Al3Cu2 (#164), vacancies created by randomly removing Cu atoms, concentration 15% on the copper sublattice, 6.0 per 100 sites overall
functional: DFT-PBEsol
Fermi-level DOS per atom: 0.25 states/(eV atom)

nickel monosilicide (NiSi) (#62), zirconium atoms randomly occupying silicon lattice sites, concentration 6% on the silicon sublattice, 3.1 per 100 sites overall
functional: LDA on PBEsol geometries
remark: many defects may have changed form on relaxing
Fermi-level DOS per atom: 0.30 states/(eV atom)

elemental ruthenium (Ru) (#194), zinc atoms randomly occupying ruthenium lattice sites, 12.0 for every 100 atomic sites of the perfect crystal
functional: r2SCAN on PBEsol geometries
Fermi-level DOS per atom: 0.81 states/(eV atom)

iridium (Ir) (#225), silver atoms randomly occupying iridium lattice sites, 5.8 for every 100 atomic sites of the perfect crystal
functional: LDA on PBEsol geometries
Fermi-level DOS per atom: 0.92 states/(eV atom)

nickel monoaluminide (NiAl) (#221), boron atoms randomly occupying aluminum lattice sites, concentration 12% on the aluminum sublattice, 6.1 per 100 sites overall
functional: LDA on PBEsol geometries
remark: many defects may have changed form on relaxing
Fermi-level DOS per atom: 0.37 states/(eV atom)

trivanadium silicide (V3Si) (#223), vacancies created by randomly removing Si atoms, defect concentration 25% on the Si sublattice, 6.2 per 100 sites overall, FM starting configuration
functional: r2SCAN on PBEsol geometries
remark: many defects may have changed form on relaxing; this functional tends to overestimate metals' moments
Fermi-level DOS per atom: 1.1 states/(eV atom)

Mo (Im-3m), randomly placed Zn atoms on Mo sites, 6.0 per 100 lattice sites
functional: r2SCAN on PBEsol geometries
Fermi-level DOS per atom: 0.54 states/(eV atom)

rhenium (Re) (#194), freestanding 0.46-nm-diameter nanowire oriented along the [0001] direction, 5 atoms/cell
functional: RPBE on rescaled r2SCAN geometries
remark: the relaxation wasn't fully converged
Fermi-level DOS per atom: 1.19 states/(eV atom)

AlPt (#198), freestanding 1.22 nm thick membrane with (100) surface orientation, made, 10-atomic-layer slab, both surfaces Al/Pt-terminated and cut 0.92 Å above the next Al/Pt layer, ordered O adlayer on the top surface at 4.2 atoms/nm²
functional: PBEsol + non-self-consistent spin-orbit coupling on rescaled r2SCAN geometries
DOS at EF per conductor atom: 0.240 states/(eV atom)

copper (Cu) (#225), palladium atoms randomly occupying copper lattice sites, 5.8 for every 100 atomic sites of the perfect crystal
functional: r2SCAN on PBEsol geometries
Fermi-level DOS per atom: 0.28 states/(eV atom)

PtSi (Pnma), free-standing 0.98 nm diameter [100] nanowire, 28 atoms per repeat, as Pt14Si14
functional: DFT-r2SCAN
remark: partly reconstructed from the ideal cut
Fermi-level DOS per atom: 0.231 states/(eV atom)

niobium monophosphide (NbP) (#109), freestanding 1.09 nm thick membrane with (112) surface orientation, made, 10 atomic planes, different top and bottom terminations (top: Nb), ordered array of 3.4 F adatoms per nm² on the upper surface
functional: DFT-r2SCAN
remark: magnetic here, unlike the bulk, perhaps spuriously; functionals differ widely on its moments
DOS at EF per conductor atom: 0.439 states/(eV atom)

Al3Ir (#194), freestanding 1.93 nm thick membrane with (0001) surface orientation, made, 15 atomic planes, both surfaces truncated at the Al plane 1.32 Å above the next Al/Ir plane
functional: DFT-r2SCAN
remark: magnetic here, unlike the bulk, perhaps spuriously
Fermi-level DOS per atom: 0.212 states/(eV atom)

MoSi2 (I4/mmm), free-standing 0.59 nm thick (101) film, 6 atomic layers, both faces Si-terminated and cut 0.99 Å above the next Mo layer, with 7.4 N atoms/nm² adsorbed in an ordered layer on the top face
functional: RPBE on rescaled r2SCAN geometries
remark: partly reconstructed from the ideal cut; functionals differ widely on its moments
DOS at EF per conductor atom: 0.628 states/(eV atom)

TiSi2 (Fddd), free-standing 1.24 nm thick (010) film, with a the shortest axis and c the longest, 18 atomic layers, both faces Si-terminated and cut 0.72 Å above the next Ti layer, with 4.9 H atoms/nm² adsorbed in an ordered layer on the top face
functional: RPBE on rescaled r2SCAN geometries
DOS at EF per conductor atom: 0.482 states/(eV atom)

Rh (Fm-3m), randomly placed Pt atoms on Rh sites, 25.0 per 100 lattice sites
functional: DFT-PBEsol
Fermi-level DOS per atom: 1.4 states/(eV atom)

amorphous Ni36Al24O40 (a-Ni36Al24O40), liquid-quenched, initial magnetic moments all aligned
functional: r2SCAN on PBEsol geometries
remark: its elements have begun to separate, so it may depend on the cell's size; one sample has a void; this functional tends to overestimate metals' moments; a learned potential made the glass
DOS(EF): 0.33 states/(eV atom)

Ta (Im-3m), randomly placed Ag atoms on Ta sites, 12.0 per 100 lattice sites
functional: LDA on PBEsol geometries
Fermi-level DOS per atom: 0.98 states/(eV atom)

tantalum disilicide (TaSi2) (#180), freestanding 0.65-nm-diameter nanowire oriented along the [0001] direction, 15 atoms/cell, cell formula Ta5Si10
functional: PBEsol on rescaled r2SCAN geometries
remark: partly reconstructed from the ideal cut
Fermi-level DOS per atom: 0.246 states/(eV atom)

aluminium (Al) (#225), antimony atoms randomly occupying aluminum lattice sites, 12.0 for every 100 atomic sites of the perfect crystal
functional: LDA on PBEsol geometries
remark: a cell changed shape, which a film might not allow
Fermi-level DOS per atom: 0.45 states/(eV atom)

Ru2Al3 (I4/mmm), free-standing 0.47 nm diameter [100] nanowire, 4 atoms per repeat, as Al2Ru2
functional: RPBE on rescaled r2SCAN geometries
remark: functionals differ widely on its moments
Fermi-level DOS per atom: 1.26 states/(eV atom)

amorphous Ru48Ta12C40 (a-Ru48Ta12C40), from a melt-quench simulation
functional: r2SCAN on PBEsol geometries
remark: some light atoms bonded to each other; a learned potential made the glass
DOS(EF): 0.53 states/(eV atom)

dicobalt silicide (Co2Si) (#62), silicon atoms randomly occupying cobalt lattice sites, defect concentration 5% on the Co sublattice, 3.1 per 100 sites overall, FM starting configuration
functional: DFT-PBEsol
remark: any ferromagnetism of this host is weak, and may not be real
Fermi-level DOS per atom: 0.76 states/(eV atom)

tantalum monoarsenide (TaAs) (#109), freestanding 1.62-nm-diameter nanowire oriented along the [110] direction, 58 atoms/cell, cell formula Ta29As29
functional: PBEsol on rescaled r2SCAN geometries
remark: partly reconstructed from the ideal cut; a lower structure may have been missed
Fermi-level DOS per atom: 0.432 states/(eV atom)

wolfram (W) (#229), germanium atoms randomly occupying tungsten lattice sites, 3.0 for every 100 atomic sites of the perfect crystal
functional: LDA on PBEsol geometries
Fermi-level DOS per atom: 0.45 states/(eV atom)

trimolybdenum silicide (Mo3Si) (#223), fluorine atoms randomly occupying molybdenum lattice sites, concentration 8% on the molybdenum sublattice, 6.2 per 100 sites overall
functional: r2SCAN on PBEsol geometries
remark: many defects may have changed form on relaxing
Fermi-level DOS per atom: 0.48 states/(eV atom)

ZrN (Fm-3m), randomly placed Ta atoms on Zr sites, 2.9 per 100 lattice sites, or 6% of the Zr sites
functional: DFT-PBEsol
Fermi-level DOS per atom: 0.30 states/(eV atom)

Al3Ti (I4/mmm), free-standing 1.37 nm thick (112) film, D022 structure, 6 atomic layers
functional: DFT-r2SCAN
remark: magnetic here, unlike the bulk, perhaps spuriously; functionals differ widely on its moments
Fermi-level DOS per atom: 0.441 states/(eV atom)

tantalum(III) nitride (TaN) (#187), freestanding 1.3 nm thick membrane with (0001) surface orientation, made, 9-atomic-layer slab, Ta termination on both surfaces, ordered F overlayer adsorbed on the upper one at a coverage of 6.7 atoms/nm²
functional: PBEsol + non-self-consistent spin-orbit coupling on rescaled r2SCAN geometries
remark: a slightly lower magnetic state may exist
DOS at EF per conductor atom: 0.205 states/(eV atom)

PdSi (Pnma), free-standing 1.68 nm thick (100) film, 24 atomic layers, both faces Si-terminated and cut 0.97 Å above the next Pd layer
functional: PBEsol on rescaled r2SCAN geometries
Fermi-level DOS per atom: 0.420 states/(eV atom)

AlIr (#221), chlorine atoms randomly occupying iridium lattice sites, concentration 24% on the iridium sublattice, 11.8 per 100 sites overall
functional: r2SCAN on PBEsol geometries
remark: the lattice partly rebuilt itself on relaxing; a cell changed shape, which a film might not allow; not fully relaxed
Fermi-level DOS per atom: 0.23 states/(eV atom)

amorphous Ru54Al36C10, melt-quenched
functional: r2SCAN on PBEsol geometries
remark: a learned potential made the glass
DOS(EF): 0.59 states/(eV atom)